Simulation summary

Q: What does HSE06 on r2SCAN geometries give for an H atom (neighbours Zn at 1.75 Å (which has 3 O), Zn at 1.76 Å (3 O), In at 2.33 Å (6 O); nearest O at 2.69 and 2.70 Å) at an O vacancy holding one H (charge 0; as H on metal; the missing O was bonded to 1 In and 3 Zn; nearest metals Zn at 1.8 Å, Zn at 1.9 Å, In at 2.1 Å, Zn at 2.3 Å and Zn at 3.4 Å) in amorphous InGaZnO4 of low density (4.75 g/cm³) (remark: not checked against measurements; a learned potential made the glass; this form is never the stable one in HSE06)?
A: The Fermi contact term of the ¹H hyperfine interaction is 8.6 MHz, the smallest-magnitude principal value of the ¹H hyperfine tensor is 7.7 MHz, the ¹H A-tensor principal value (middle by absolute value) is 8.0 MHz and the ¹H A-tensor principal value (largest by absolute value) is 10.3 MHz.